Computed values

formula; case; theory; remark; mean length of the stretching bonds [Å]
α-cristobalite SiO2(101) with 4.9 NH2 per nm²; band of the symmetric N-H stretch of NH2 bonded to Si (4 modes per cell) at the reacting site after the step N-H* + HfCl4 → N-HfCl3* + HCl, 1.6 nm² cell; PBEsol; "one of several forms of this termination; the product may have lower forms"; 1.026
clean Si(111)-2×2 with adatoms; band of the antisymmetric Si-H stretch of SiH2 bonded to C and Si (one mode per cell) at the reacting site after the step SiH3CH3(g) → SiH2CH3* + H* (at an adatom and the nearest rest atom (bare Si and bare Si)), 1.5 nm² cell; rev-vdW-DF2; the product may have lower forms; 1.502